1. Rb₃FeO₄ (space group #139): hybrid DFT (HSE06) largest spin moment on one atom 3.178 μB